First-principles data

| Formula | Symmetry | Method | Result |
|---|---|---|---|
| Ce2CrIrO2P2 | P-4m2 | DFT (r2SCAN) | average Bader charge of Ce 2.02 e; average Bader charge of Cr 0.94 e; average Bader charge of Ir -0.73 e; average Bader charge of P -0.84 e; average Bader charge of O -1.29 e |
| CuIn2Se4 | C2/m | r2SCAN+rVV10 | average Bader charge of Cu 0.55 e; average Bader charge of In 1.12 e; average Bader charge of Se -0.70 e |
| CaCd2O4Sr | Cmmm | DFT (r2SCAN) | average Bader charge of Sr 1.54 e; average Bader charge of Ca 1.55 e; average Bader charge of Cd 1.18 e; average Bader charge of O -1.36 e |
| Ce2LiN3 | Immm | DFT (r2SCAN) | average Bader charge of Li 0.89 e; average Bader charge of Ce 2.01 e; average Bader charge of N -1.63 e |
| Y4Mg3 | P6/mmm | DFT (r2SCAN) | average Bader charge of Y 0.51 e; average Bader charge of Mg -0.68 e |
| F2La2OSe | R-3m | DFT (r2SCAN) | average Bader charge of La 2.14 e; average Bader charge of O -1.38 e; average Bader charge of Se -1.30 e; average Bader charge of F -0.81 e |
| Eu2PdSi3 | P6/mmm | DFT (r2SCAN) | average Bader charge of Eu 1.38 e; average Bader charge of Pd -1.07 e; average Bader charge of Si -0.56 e |
| CuNi2Pd5 | I4/mmm | DFT (r2SCAN) | average Bader charge of Ni 0.36 e; average Bader charge of Pd -0.20 e; average Bader charge of Cu 0.28 e |
| C2CsLaO6 | C2/c | DFT (r2SCAN) | average Bader charge of Cs 0.90 e; average Bader charge of La 2.32 e; average Bader charge of C 2.35 e; average Bader charge of O -1.32 e |
| AuBiLa | R-3m | r2SCAN+rVV10 | average Bader charge of La 1.60 e; average Bader charge of Au -0.96 e; average Bader charge of Bi -0.63 e |
| Ca6N5Ni | P6_3/mcm | DFT (r2SCAN) | average Bader charge of Ca 1.42 e; average Bader charge of Ni 0.51 e; average Bader charge of N -1.80 e |
| CaHg4F10 | I4/m | DFT (r2SCAN) | average Bader charge of Ca 1.70 e; average Bader charge of Hg 1.38 e; average Bader charge of F -0.72 e |
| MoNi15Zn4 | P4/mmm | DFT (r2SCAN) | average Bader charge of Mo 0.80 e; average Bader charge of Ni -0.14 e; average Bader charge of Zn 0.31 e |
| BeF5K3 | I4/mcm | DFT (r2SCAN) | average Bader charge of K 0.89 e; average Bader charge of Be 1.78 e; average Bader charge of F -0.89 e |
| HfP3Sc2 | C2/m | DFT (r2SCAN) | average Bader charge of Sc 1.68 e; average Bader charge of Hf 1.90 e; average Bader charge of P -1.75 e |
| BeFPSr | P4/nmm | DFT (r2SCAN) | average Bader charge of Sr 1.60 e; average Bader charge of Be 1.61 e; average Bader charge of P -2.35 e; average Bader charge of F -0.85 e |